DFT results

- Y5InN6 (C2/m): PET-OMat-S (machine-learned potential) ΔH<sub>f</sub> -1.45 eV per atom
- La<sub>3</sub>GeN<sub>3</sub>O<sub>2</sub> (Fmm2, No. 42): DFT (PBEsol) ΔH<sub>f</sub> -1.93 eV per atom
- ZrMoN<sub>2</sub> (P3m1, No. 156): LAK (remark: doubtful: it includes the strain energy of another functional's geometry) ΔH<sub>f</sub> -0.83 eV per atom
- SiGeAs<sub>2</sub>O (P2<sub>1</sub>, No. 4): DFT (PBE) (remark: doubtful: it includes the strain energy of another functional's geometry) ΔH<sub>f</sub> -0.52 eV per atom
- AgAu<sub>2</sub>Sn (Pmm2, No. 25): LAK (remark: doubtful: it includes the strain energy of another functional's geometry) ΔH<sub>f</sub> 0.12 eV per atom
- HfTaNb<sub>2</sub>N<sub>4</sub> (P-6m2, No. 187), P-6m2 order with 20% unlike pairs: DFT (PBEsol) (remark: doubtful: it includes the strain energy of another functional's geometry) ΔH<sub>f</sub> -1.68 eV per atom
- GaBN<sub>2</sub> (P-62m, No. 189): DFT-LDA (remark: doubtful: it includes the strain energy of another functional's geometry) ΔH<sub>f</sub> -0.78 eV per atom
- K<sub>2</sub>LuAuI<sub>6</sub> (Fm-3m, No. 225): PET-OMat-S (machine-learned potential) ΔH<sub>f</sub> -1.15 eV per atom
- MgZnO<sub>2</sub> (R3m, No. 160): MACE-MPA-0+D3(BJ) (machine-learned potential) ΔH<sub>f</sub> -2.20 eV per atom
- Li<sub>5</sub>As (R32, No. 155): PET-MAD-S 1.6 (machine-learned potential) ΔH<sub>f</sub> -0.34 eV per atom
- CuGeSeTe (P4/mmm, No. 123): DFT (PBEsol) ΔH<sub>f</sub> -0.06 eV per atom
- LiCrRu<sub>2</sub> (Fm-3m, No. 225): MACE-MPA-0 (machine-learned potential) ΔH<sub>f</sub> 0.11 eV per atom
- 3C-BaRuO<sub>3</sub>: DFT (PBEsol) ΔH<sub>f</sub> -1.85 eV per atom
- CoRuSi<sub>4</sub> (I4<sub>1</sub>/amd, No. 141): DFT (PBE) (remark: doubtful: it includes the strain energy of another functional's geometry) ΔH<sub>f</sub> -0.33 eV per atom
- WMoSe6 (Amm2): rVV10 ΔH<sub>f</sub> 0.02 eV per atom
- Au<sub>2</sub>Te<sub>2</sub>S, 2D sheet: PBE+rVV10L (remark: doubtful: it includes the strain energy of another functional's geometry) ΔH<sub>f</sub> 0.18 eV per atom
- Rb<sub>2</sub>NiF<sub>6</sub> (Fm-3m, No. 225): DFT (PBE) ΔH<sub>f</sub> -2.22 eV per atom
- Nb<sub>2</sub>WMo<sub>2</sub> (R-3m, No. 166): DFT (r2SCAN) ΔH<sub>f</sub> -0.09 eV per atom
- ZrTiS<sub>4</sub> (R-3m, No. 166): MACE-MPA-0 (machine-learned potential) ΔH<sub>f</sub> -1.15 eV per atom
- VCuBr<sub>2</sub>F (P2/m, No. 10): DFT (PBEsol) ΔH<sub>f</sub> -0.93 eV per atom
- Mg2ZrTiO6 (P4/mmm): MACE-MPA-0 (machine-learned potential) ΔH<sub>f</sub> -2.58 eV per atom
- BiSe<sub>2</sub> (Pa-3, No. 205): PET-MAD-S 1.6 (machine-learned potential) (remark: doubtful: it includes the strain energy of another functional's geometry) ΔH<sub>f</sub> -0.10 eV per atom
- SrZrO<sub>3</sub> (R3m, No. 160): PW91 (remark: doubtful: it includes the strain energy of another functional's geometry) ΔH<sub>f</sub> -3.28 eV per atom [experimental value: SrZrO3 (Pnma): formation enthalpy -1778.2 kJ/mol (298 K)]
- GdMn2 (F-43m): DFT (PBEsol) (remark: not the ground state) ΔH<sub>f</sub> 0.16 eV per atom
- AlIn<sub>5</sub>P<sub>6</sub> (Cm, No. 8): TPSS (remark: doubtful: it includes the strain energy of another functional's geometry) ΔH<sub>f</sub> -0.27 eV per atom
- InAlAsSb (P-4m2): TPSS ΔH<sub>f</sub> -0.18 eV per atom
- MgCo<sub>3</sub>O<sub>4</sub> (Cm, No. 8): DFT (PBE) ΔH<sub>f</sub> -1.15 eV per atom
- SnGe<sub>7</sub> (P3m1, No. 156): rSCAN (remark: doubtful: it includes the strain energy of another functional's geometry) ΔH<sub>f</sub> 0.05 eV per atom
- TiTaSiGe (Pmmm, No. 47): DFT (PBE) ΔH<sub>f</sub> -0.33 eV per atom
- LiAuPbN<sub>2</sub> (P-4m2, No. 115): DFT (PBE) ΔH<sub>f</sub> 0.77 eV per atom
- CoPtCu<sub>6</sub> (P-6m2, No. 187): DFT (PBE) (remark: doubtful: it includes the strain energy of another functional's geometry) ΔH<sub>f</sub> 0.07 eV per atom
- TaMnNiAl (F-43m, No. 216): DFT (PBE) ΔH<sub>f</sub> -0.32 eV per atom